DFT results

compound, symmetry, functional, E_f [eV/atom]
hexagonal CNbSiTi, No. 186, SG4, -0.81